Calculated properties

At the GGA-PBEsol level, the Ni-Sn compound Ni₃Sn (space group I4/mmm) (-1% biaxial strain in the (110) plane) (remark: without LO-TO splitting) shows an ω_max(Γ) of 268 1/cm.
At the r²SCAN level, the gold silicide AuSi (space group Pnma) (remark: without LO-TO splitting) shows an ω_max(Γ) of 328 1/cm.
At the GGA-PBEsol level, AsCu₃S₄ (space group Pmn2₁) (+0.5% biaxial strain in the (100) plane) (remark: without LO-TO splitting) shows an ω_max(Γ) of 341 1/cm.
According to GGA-PBEsol, the Mg-Cu-Sn compound MgCu₂Sn₂ (space group C2/m) (remark: without LO-TO splitting) has an ω_max(Γ) of 219 1/cm.
According to PBEsol+D3(BJ)-ATM, ordered Rb₀.₅K₀.₅LiSe (space group P4mm) (remark: without LO-TO splitting) has an ω_max(Γ) of 382 1/cm.
According to PET-OMAD-S (machine-learned potential), BaSrCu2Zn2 (space group P-3m1) (remark: without LO-TO splitting) has an ω_max(Γ) of 178 1/cm.
At the HSE level, the lithium cadmium tin bromide Li₂CdSnBr₆ (space group R3) (-1.5% biaxial strain in the (10-10) plane) (remark: without LO-TO splitting) shows an ω_max(Γ) of 230 1/cm.
According to GGA-PBEsol, ordered Zn₀.₅Hg₀.₅O (space group C2/c) (remark: without LO-TO splitting) has an ω_max(Γ) of 606 1/cm.
At the PET-OMat-S (machine-learned potential) level, the molybdenum nickel silicide MoNi₂Si₂ (space group P4/mbm) (remark: without LO-TO splitting) shows an ω_max(Γ) of 412 1/cm.
According to SevenNet-0 (machine-learned potential), CuLa₂LiO₂S₂ (space group P4̄m2) (remark: without LO-TO splitting) has an ω_max(Γ) of 495 1/cm.
According to GGA-PBEsol, the Ta-Au-Al compound Ta₂AuAl (space group Cmm2) (remark: without LO-TO splitting) has an ω_max(Γ) of 289 1/cm.
According to r²SCAN, the Lu-Pd-Ag compound LuPd₂Ag (space group P4/mmm) (remark: without LO-TO splitting) has an ω_max(Γ) of 173 1/cm.
According to HSE, the La-Pt-Al compound La₂Pt₂Al (space group Immm) (on the lattice of La2Ni2Al) (remark: without LO-TO splitting) has an ω_max(Γ) of 315 1/cm.
According to GGA-PBEsol, the Rh-Ni-Ag compound RhNiAg₄ (space group Pmmm) (remark: without LO-TO splitting) has an ω_max(Γ) of 209 1/cm.
At the r²SCAN level, ordered CaCu₂Te₁.₅Se₀.₅ (space group Cm) (remark: without LO-TO splitting) shows an ω_max(Γ) of 202 1/cm.
According to EAM (force field), the Ti-Cu-Al compound TiCuAl₂ (space group P4/mmm) (remark: doubtful: it relaxed to a cell whose proportions differ from the given one's by over 8%; without LO-TO splitting) has an ω_max(Γ) of 301 1/cm.
At the DFT-LDA level, CdClI (space group P3m1) (remark: without LO-TO splitting) shows an ω_max(Γ) of 200 1/cm.
According to vdW-DF3-opt1, the lanthanum cadmium oxide La₂CdO₂ (space group I4/mmm) (remark: without LO-TO splitting) has an ω_max(Γ) of 392 1/cm.
According to r2SCAN+D3(BJ), GeIn₂O₆Zn (space group P3̄m1) (on the lattice of ZnGa2GeO6) (remark: without LO-TO splitting) has an ω_max(Γ) of 759 1/cm.
According to HSE, the strontium cobalt gallium germanide Sr₂Co₂GaGe (space group P4mm) (remark: doubtful: a missing or small moment may come from starting with too little spin, or none; without LO-TO splitting) has an ω_max(Γ) of 299 1/cm.
At the HSE level, MgCdSeS (space group P1) (remark: without LO-TO splitting) shows an ω_max(Γ) of 350 1/cm.
At the HSE level, the sodium lithium strontium bromide NaLiSrBr₄ (space group Cm) (at 1 GPa) (remark: without LO-TO splitting) shows an ω_max(Γ) of 305 1/cm.
According to PET-OMat-S (machine-learned potential), B₂GaO₆Sr (space group R3̄) (-1% biaxial strain in the (0001) plane) (remark: without LO-TO splitting) has an ω_max(Γ) of 1187 1/cm.
At the GGA-PBEsol level, MgTiPd2 (space group Fm-3m) (on the lattice of MgHfPd2) (remark: without LO-TO splitting) shows an ω_max(Γ) of 257 1/cm.